With r2SCAN+rVV10, we obtain for wurtzite-type GaN with magnesium substituted on 8.33% and zirconium on 8.33% of the cation sites ((0001) layer under equibiaxial strain of -2%, one Ga40Mg4Zr4N48 special quasi-random cell, domain-wall-free polarity inversion through the h-BN-like layered structure) (remark: this method missed its lab check; real films switch at far lower fields) an intrinsic coercive field from the maximum slope of the switching path, forward of 42.6 MV/cm and an intrinsic coercive field from the maximum slope of the switching path, backward of 42.1 MV/cm.
Calculations on the polar Pca2₁ phase of Hf0.5Zr0.5O2 with 6.25 cat.% Ca and compensating vacancies on 3.12% of O sites (Hf15Zr15Ca2O62 SQS (one configuration), (001) film strained biaxially by 0%, collective polarization reversal with role reversal of polar and spacer layers) with r²SCAN (remark: the same calculation in r2SCAN+rVV10 missed its lab check; real films switch at far lower fields) yield an intrinsic coercive field from the maximum slope of the switching path, forward of 8.3 MV/cm and an intrinsic coercive field from the maximum slope of the switching path, backward of 4.3 MV/cm.
Calculations on wurtzite ZnO doped with Na on 8.33% of cation sites and charge-compensated by vacancies on 4.17% of the O sites (zero stress, one Zn44Na4O46 SQS supercell, coherent switching path through the planar layered-hexagonal structure) with r²SCAN (remark: the same calculation in r2SCAN+rVV10 missed its lab check; real films switch at far lower fields) yield an intrinsic coercive field from the maximum slope of the switching path, forward of 16.9 MV/cm and an intrinsic coercive field from the maximum slope of the switching path, backward of 17.5 MV/cm.
Calculations on wurtzite-type ZnO with cadmium substituted on 25% of the cation sites ((0001) layer under equibiaxial strain of -1%, one Zn36Cd12O48 special quasi-random cell, domain-wall-free polarity inversion through the h-BN-like layered structure) with LDA (remark: the same calculation in r2SCAN+rVV10 missed its lab check; real films switch at far lower fields) yield an intrinsic coercive field from the maximum slope of the switching path, forward of 44.9 MV/cm and an intrinsic coercive field from the maximum slope of the switching path, backward of 44.1 MV/cm.
Calculations on N/H anion-codoped Pca21 ZrO2, N on 3.12% and H on 3.12% of the anion sublattice (no applied stress, Zr32O60N2H2 supercell, polarization reversed uniformly by way of the tetragonal phase) with r²SCAN (remark: the same calculation in r2SCAN+rVV10 missed its lab check; real films switch at far lower fields) yield an intrinsic coercive field from the maximum slope of the switching path, forward of 9.4 MV/cm and an intrinsic coercive field from the maximum slope of the switching path, backward of 9.4 MV/cm.
With LDA, we obtain for the polar Pca2₁ phase of ZrO2 with 6.25 cat.% La and compensating vacancies on 1.56% of O sites ((111) film, +1% biaxial strain, Zr30La2O63 SQS cell, homogeneous polarization switching via Pbcm with O crossing the cation planes) (remark: the same calculation in r2SCAN+rVV10 missed its lab check; real films switch at far lower fields) an intrinsic coercive field from the maximum slope of the switching path, forward of 16.7 MV/cm and an intrinsic coercive field from the maximum slope of the switching path, backward of 15.4 MV/cm.
Calculations on polar Pca2₁ Hf0.5Zr0.5O2 with cation-site fractions of 12.5% La and 6.25% W (stress-free, single Hf13Zr13La4W2O64 special quasirandom structure, collective polarization reversal through the Pbcm intermediate with oxygen crossing the cation planes) with r²SCAN (remark: the same calculation in r2SCAN+rVV10 missed its lab check; real films switch at far lower fields) yield an intrinsic coercive field from the maximum slope of the switching path, forward of 16.6 MV/cm and an intrinsic coercive field from the maximum slope of the switching path, backward of 21.4 MV/cm.
With LDA, we obtain for Sn-substituted Pca2₁ ZrO2, 6.25% of cation sites ((001) film, 0% biaxial strain, Zr30Sn2O64 SQS cell, homogeneous polarization switching via Pbcm with O crossing the cation planes) (remark: the same calculation in r2SCAN+rVV10 missed its lab check; real films switch at far lower fields) an intrinsic coercive field from the maximum slope of the switching path, forward of 14.1 MV/cm and an intrinsic coercive field from the maximum slope of the switching path, backward of 14.1 MV/cm.
With LDA, we obtain for polar Pca2₁ HfO2 with cation-site fractions of 3.12% Ca and 3.12% W (fully relaxed, one Hf30CaWO64 SQS, uniform switching through the tetragonal P4_2/nmc structure) (remark: the same calculation in r2SCAN+rVV10 missed its lab check; probably an upper bound; real films switch at far lower fields) an intrinsic coercive field from the maximum slope of the switching path, forward of 16.5 MV/cm and an intrinsic coercive field from the maximum slope of the switching path, backward of 15.9 MV/cm.
Calculations on wurtzite-type GaN with zinc substituted on 8.33% and hafnium on 8.33% of the cation sites ((0001) layer under equibiaxial strain of +2%, one Ga40Zn4Hf4N48 special quasi-random cell, domain-wall-free polarity inversion through the h-BN-like layered structure) with r²SCAN (remark: the same calculation in r2SCAN+rVV10 missed its lab check; real films switch at far lower fields) yield an intrinsic coercive field from the maximum slope of the switching path, forward of 30.2 MV/cm and an intrinsic coercive field from the maximum slope of the switching path, backward of 30.2 MV/cm.
Calculations on wurtzite Al0.67Sc0.33N with Ca on 4.17% of the cation sites and Hf on 4.17% of the cation sites (stress-free, one quasi-random Al28Sc16Hf2Ca2N48 cell, uniform polarization reversal through the layered hexagonal structure) with PBEsol (remark: the same calculation in r2SCAN+rVV10 missed its lab check; real films switch at far lower fields) yield an intrinsic coercive field from the maximum slope of the switching path, forward of 6.8 MV/cm and an intrinsic coercive field from the maximum slope of the switching path, backward of 5.7 MV/cm.
Calculations on polar orthorhombic (Pca21) HfO2 with Ca on 6.25% of the cation sites and W on 6.25% of the cation sites (stress-free, one quasi-random Hf28Ca2W2O64 cell, uniform polarization reversal with the polar and spacer layers swapping roles) with r2SCAN+rVV10 (remark: this method missed its lab check; another path to the same state is lower; real films switch at far lower fields) yield an intrinsic coercive field from the maximum slope of the switching path, forward of 11.3 MV/cm and an intrinsic coercive field from the maximum slope of the switching path, backward of 12.5 MV/cm.